Simulation summary

When half-Heusler LiAlSn is calculated with DFT (LDA), the compression modulus is 51 GPa.
When In1 N4 Sc1 Y2 in P4/mmm is calculated with DFT-PBEsol, the compression modulus is 176 GPa.
We ran DFT-PBEsol on C2 La6 Si1 Sn1 in Fm3̄m and found that its compression modulus is 66 GPa.
When Cd2Hg3S3Se2 in Imm2 is calculated with PET-OMat-S (machine-learned potential), the compression modulus is 47 GPa.